DFT results

We ran DD-PBE0 on HSE06 geometries on Tc_i in Si (charge 0, spin 1/2, about D2d symmetry, nucleus: Si with 4 Si at 2.35 to 2.36 Å, 8.17 Å from the atom with the most spin, mean of 8 alike) (remark: sensitive to the k-mesh; the isotropic part lacks core polarization) and found that its ²⁹Si a_iso is -3.92 MHz and its silicon-29 dipolar hyperfine coupling constant (A∥ − A_iso)/2 is -0.33 MHz.